Ti2Ba3O7 (space group Fmm2, orthorhombic) by r2SCAN -> cell volume per atom 14.4 A^3/atom
BaAl2O(BO3)2 (space group R32) by the Bethe-Salpeter equation for an X-ray absorption spectrum (on r2SCAN's bands) -> B K-edge XANES first-peak cross section (BSE) 9.40 Mb
Al2(C8H22N2)(PO4)2F2 (space group P-1, triclinic) by r2SCAN+D4 -> crystal density 1.67 g cm⁻³, decomposition energy (negative if stable) 68 meV per atom
Ni5Ho2B4 (space group C2/m, monoclinic) by r2SCAN (remark: 4f moments left out) -> net spin moment 0.00 μ_B/atom
Rh2In3 (space group P-3m1) by r2SCAN -> net spin moment 0.00 μ_B/atom
Ti2ZnGe3 (space group Amm2) by linear response in r2SCAN -> λe-ph 0.41
PtGeSe (space group Pca21, orthorhombic) by Boltzmann equation in r2SCAN -> relative coherence contribution to the lattice thermal conductivity at 300 K (BTE, r2SCAN) 0.45 %, anisotropy factor κ_lat(max)/κ_lat(min) at T = 300 K from the BTE with the r2SCAN meta-GGA 1.40, r2SCAN BTE phonon thermal conductivity κph in the direction of poorest heat conduction at 300 K 12.29 W/(m·K), mean relative phonon linewidth at 300 K (BTE, r2SCAN) 0.32 %, r2SCAN direction-averaged lattice thermal conductivity κL at 300 K 15.0 W/(m·K)
W3Nb5 (space group P4/mmm, tetragonal), (104) surface plane by r2SCAN -> E_surf 2.70 J m⁻²